Within HSE06 hybrid DFT, interstitial P in anatase TiO2 (space group I41/amd) (with the pure elements as reservoirs) (remark: a lower state may be missing; an unsure finite-size correction; not checked against measurements) is found to have a formation energy for EF in the middle of the band gap of -6.88 eV, a thermodynamically stable charge state at EF = E_VBM + Eg/2 of 5 e and a charge-state +5 formation energy (EF at the VB maximum) of -16.09 eV. Interstitial nitrogen in InGaZnO4 (indium gallium zinc oxide) (space group P2/m) (no cation disorder, net spin moment 1 μB in charge state +2 and 2 μB in charge state +1, charge state +2 being a metastable configuration) was studied in r2SCAN meta-GGA (remark: one charge is never the lowest (negative U); one charge would lose its carrier to a band; such values missed their lab check), where its effective phonon energy ħΩ in charge state +2, along the +2/+1 configuration coordinate equals 26 meV, its lattice relaxation energy in charge state +1, starting from the relaxed structure of charge state +2 equals 1.78 eV, its Huang–Rhys factor in charge state +1, starting from the geometry of charge state +2 equals 51 and its effective phonon energy ħΩ in charge state +1, along the +2/+1 configuration coordinate equals 32 meV. the H-transfer step from adsorbed CH3C(CH)C(CH2)CH3 to the Ru(10-15) surface, CH3C(CH)C(CH2)CH3* → CH3C(C)C(CH2)CH3* + H* was studied in harmonic transition-state theory on optB88-vdW//rev-vdW-DF2 (remark: the same calculation in rev-vdW-DF2 missed its lab check on barriers), where its log10 of the forward rate constant in s⁻¹ at 200 °C equals 11.7, its log10 of the forward rate constant in s⁻¹ at 300 °C equals 12.0, its log10 of the forward rate constant in s⁻¹ at 400 °C equals 12.2 and its common logarithm of the rate constant of the back reaction in s⁻¹ per site, at 300 °C and unit coverages equals 4.7. A Ga atom (bonded to 5 O; 3.35 Å from the defect) at interstitial H (charge +1; as a hydroxyl; nearest metals Ga at 2.4 Å, Ga at 2.6 Å, Ga at 2.6 Å, Ga at 3.1 Å and Ga at 3.4 Å) in Ga2O3 in the amorphous state was studied in r2SCAN meta-GGA (remark: not checked against measurements; a learned potential made the glass; includes a lasting rearrangement of the glass; without the cell's charged background, about 0.2 eV higher per unit of positive charge; with the core hole its sign may differ), where its Ga 1s XPS binding energy shift (initial-state approximation) referenced to the mean of all Ga sites in the defect-free film equals -0.15 eV and its defect-induced initial-state shift in the Ga 1s binding energy of the same atom equals 0.02 eV. Within LAK on r2SCAN geometries, an O atom (of a hydroxyl; neighbours Zn at 2.01 Å (which has 5 O), Zn at 2.04 Å (4 O), Zn at 2.08 Å (5 O); H at 1.007 Å; 1.01 Å from the defect) at interstitial H (charge +1; as a hydroxyl; nearest metals Zn at 2.3 Å, Zn at 2.3 Å, Zn at 2.5 Å, In at 2.6 Å and In at 2.7 Å) in amorphous In-Ga-Zn-O (In:Ga:Zn = 3:1:2) (remark: such values missed their lab check; a learned potential made the glass) is found to have a C_Q(¹⁷O) of -3.91 MHz and an asymmetry parameter η of the electric field gradient tensor of 0.73. Within DFT-LDA, Mg-doped monoclinic ZrO2 (P21/c) with Mg on 6.25% of cation sites and charge-compensating vacancies on 3.12% of O sites (unstressed, disorder represented by a single Zr30Mg2O62 quasirandom cell) (remark: not checked against measurements) is found to have a smallest pseudocubic lattice constant of 5.097 Å, an intermediate pseudo-cubic cell parameter of 5.141 Å and a max(apc, bpc, cpc) of 5.253 Å. Within HSE06 hybrid DFT, an aluminum–nitrogen divacancy in wurtzite aluminium nitride (space group P6_3mc) (charge -1, spin 1/2, about Cs symmetry, nucleus: Al with 3 N at 1.82 to 1.84 Å, 3.37 Å from the atom with the most spin) is found to have a quadrupole coupling constant CQ(²⁷Al) of 25.8 MHz, a ηQ of 0.14, an atomic spin population (Voronoi partitioning) of 0.177 electrons, a net s-electron spin within the atom's projector augmented-wave sphere of 0.003 electrons, a p-projected spin magnetization within the atom's PAW sphere of 0.022 electrons and a d-projected spin magnetization within the atom's PAW sphere of 0.007 electrons. An ordered monolayer of the phosphonic acid C6H6F9O3P (R-PO(OH)2 → RPO3H* + ½ H2, R = 1H,1H,2H,2H-perfluorohexyl) on pristine Cu(111) (3.04 molecules per square nanometre, with 1 in the computational cell) was studied in rev-vdW-DF2 (remark: this kind of calculation missed its lab check; such changes were mostly too negative), where its coating-induced work function change equals 0.38 eV. Within DFT (PBEsol), 6-atom Pt nucleus on an Ag(111) substrate (lowest total energy among the structures sampled, no cluster-surface reaction) (remark: the same calculation in r2SCAN+rVV10 missed its lab check; rests on an intact structure that is metastable against reacting with the surface) is found to have a fragmentation energy into adsorbed clusters of 4 and 2 atoms of 2.51 eV. Within r2SCAN+rVV10, an antiparallel SnSe2 homobilayer with the stacking sequence AbC AcB (compressed along the stacking direction at 1 GPa, stacking written bottom first, anions in caps) (remark: not checked against measurements) is found to have an interlayer distance between facing atomic planes of 2.928 Å, a potential step (top vacuum minus bottom vacuum) of 25.5 mV, an ω_shear (rigid layers) of 19.9 1/cm, a wavenumber of the rigid-layer breathing mode of 32.4 1/cm, a V_top − V_bottom (mean electrostatic potential at each layer's atoms) of 28.0 mV and a 2D electron density lost by the bottom layer to the top layer of -0.71 ×10¹² cm⁻². Within HSE06 on r2SCAN geometries, an In atom (bonded to 5 O; to 6 O without the defect; 2.60 Å from the defect) at an O vacancy holding two H (charge 0; as two H on metals; the missing O was bonded to 2 In, 1 Ga and 1 Zn; nearest metals Zn at 1.9 Å, In at 2.2 Å, Ga at 2.3 Å, In at 2.6 Å and Zn at 3.1 Å) in amorphous In-Ga-Zn-O (In:Ga:Zn = 2:1:2) (remark: such values missed their lab check, which had only other elements; a learned potential made the glass; includes a lasting rearrangement of the glass) is found to have a ¹¹⁵In C_Q of 171 MHz. Within optB88-vdW//rev-vdW-DF2, TaF4 adsorbed on the Al-terminated Al3Ta(110) surface (remark: the same calculation in rev-vdW-DF2 missed its lab check on binding energies) is found to have a harmonic free energy of adsorption at 10 Pa and 200 °C of -1.73 eV, a harmonic free energy of adsorption at 10 Pa and 300 °C of -1.45 eV and a harmonic free energy of adsorption at 10 Pa and 400 °C of -1.17 eV. the Ga + Ge system (two neutral atoms in free space) (lowest-energy state found, zero impact parameter, as a function of c.m. collision energy) was studied in scalar-relativistic CCSD(T) (remark: not checked against measurements), where its distance of closest approach at 1 eV equals 1.812 Å, its distance of closest approach at 3 eV equals 1.699 Å, its distance of closest approach at 10 eV equals 1.494 Å, its distance of closest approach at 30 eV equals 1.261 Å, its distance of closest approach at 100 eV equals 1.004 Å and its distance of closest approach at 300 eV equals 0.798 Å. The reaction NH2* + phenol → OPh* + NH3 on amorphous Si3N4, surface groups: 4.3 NH2/nm² + 4.3 NH/nm² (supercell area 1.16 nm², p_gas = 10 Pa) was studied in transition-state theory on optB88-vdW//r2SCAN+rVV10 (remark: not checked against measurements; its edge-sharing tetrahedra may be unusually reactive; one patch of a glass that a learned potential made; the slab has a lower form; with estimated vibrations), where its Arrhenius activation energy for desorption of the gaseous product at 250 °C equals 0.48 eV and its log10 of the first-order rate constant for desorption of the gaseous product in s⁻¹ at 250 °C equals 11.6. gaseous BiF4 (name: bismuth tetrafluoride) was studied in ωB97X-D3(BJ), where its Hirshfeld partial charge on bismuth equals 0.97 e, its Hirshfeld partial charge on each fluorine atom equals -0.24 e, its Hirshfeld spin population on the Bi atom equals 0.23 and its unpaired spin population on each fluorine from Hirshfeld analysis equals 0.20. Randomly distributed substitutional Si on Co sites in Co (cobalt metal) (space group P6_3/mmc) (defect-to-lattice-site ratio 12.0:100, initial spin moments aligned parallel, no thermal displacements, directional average) was studied in PBEsol + Kubo-Greenwood (remark: not checked against measurements), where its single-spin-channel residual resistivity ρ0 (spin parallel to the initial magnetisation) equals 57 micro-ohm cm and its spin-resolved residual resistivity for spin opposite to the starting magnetization equals 210 micro-ohm cm.